Calculated properties

We ran r2SCAN meta-GGA on the K2CuP4O12 (010) surface [Cc] (terminated by 2 O, with 2 P beneath) and found that its ESS − EV (filled surface states) is 0.16 eV, its surface LUMO depth below the bulk conduction band minimum is 1.08 eV and its scalar surface stress ½ Tr f (positive if tensile) is 0.4 N/m.
We ran r2SCAN meta-GGA on the (0001) surface of La2MgRuO6 [R-3] (ending in half a plane of Mg over LaO3) and found that its ESS − EV (filled surface states) is 0.10 eV and its scalar surface stress ½ Tr f (positive if tensile) is 0.6 N/m.
We ran r2SCAN meta-GGA on the (001) surface plane of zinc rhodium fluoride (ZnRhF5) [C2/c] (terminated by half a plane of Rh, with F beneath) and found that its ESS − EV (filled surface states) is 0.13 eV and its scalar surface stress ½ Tr f (positive if tensile) is 0.2 N/m.
We ran r2SCAN meta-GGA on the beta-MgSO4 (110) surface (O-terminated, with O beneath) and found that its ESS − EV (filled surface states) is 0.75 eV, its surface LUMO depth below the bulk conduction band minimum is 0.37 eV and its scalar surface stress ½ Tr f (positive if tensile) is 0.6 N/m.
When the SrAgTeF (101) surface [P4/nmm] (Te-terminated, with AgF beneath) is calculated with r2SCAN meta-GGA, the ESS − EV (filled surface states) is 0.87 eV and the scalar surface stress ½ Tr f (positive if tensile) is 0.1 N/m.
When the Hf(SeO3)2 (10-2) surface [P2_1/c] (O-terminated, with O and O beneath) is calculated with r2SCAN meta-GGA, the ESS − EV (filled surface states) is 1.04 eV and the scalar surface stress ½ Tr f (positive if tensile) is 0.9 N/m.
When the (11-20) surface plane of Al3O3(PO4) [R3m] (AlO-terminated, with O beneath) is calculated with r2SCAN meta-GGA, the ESS − EV (filled surface states) is 1.08 eV, the surface LUMO depth below the bulk conduction band minimum is 1.20 eV and the scalar surface stress ½ Tr f (positive if tensile) is 5.4 N/m.
When the (111) surface plane of lead fluoride (PbF2) [Fm-3m] (F-terminated, with Pb beneath) is calculated with r2SCAN meta-GGA, the ESS − EV (filled surface states) is 0.32 eV and the scalar surface stress ½ Tr f (positive if tensile) is 0.3 N/m.
When the (10-10) surface of Ag2GaAlO4 [P-3m1] (ending in AgO2 over GaAl) is calculated with r2SCAN meta-GGA, the ESS − EV (filled surface states) is 0.37 eV and the scalar surface stress ½ Tr f (positive if tensile) is 2.0 N/m.
We ran r2SCAN meta-GGA on the Tm(SeO3)Cl (101) surface [Pnma] (terminated by O (out of SeO), with Se (out of SeO) and Cl beneath) (remark: 4f levels left out) and found that its ESS − EV (filled surface states) is 0.76 eV and its scalar surface stress ½ Tr f (positive if tensile) is 0.8 N/m.
We ran r2SCAN+rVV10 on the (01-15) surface plane of rubidium gold antimonide (Rb3Au3Sb2) [R-3m] (terminated by half a plane of Au, with Sb beneath) and found that its ESS − EV (filled surface states) is 0.30 eV, its surface LUMO depth below the bulk conduction band minimum is 0.78 eV and its scalar surface stress ½ Tr f (positive if tensile) is -0.1 N/m.
When the (001) surface plane of strontium copper fluoride (SrCuF4) [I4/mcm] (terminated by half a plane of Cu, with 2 F beneath) is calculated with r2SCAN meta-GGA, the ESS − EV (filled surface states) is 0.49 eV and the scalar surface stress ½ Tr f (positive if tensile) is -1.6 N/m.